First-principles data

In-Zn-O in the amorphous phase (In:Zn at. ratio 1:2), O atom (neighbours Zn at 1.92 Å (which has 4 O), Zn at 1.94 Å (4 O), In at 2.15 Å (6 O)), defect-free quenched configuration #7, spectral broadening 1 eV, measured ZnO peak used as the energy calibration standard / LAK with a full core hole on r2SCAN geometries (remark: not checked against measurements; a learned potential made the glass) / peak cross-section of the O K-edge absorption (1st of 3 peaks) 1.01 Mb / peak cross-section of the O K-edge absorption (2nd of 3 peaks) 0.65 Mb / peak cross-section of the O K-edge absorption (3rd of 3 peaks) 0.43 Mb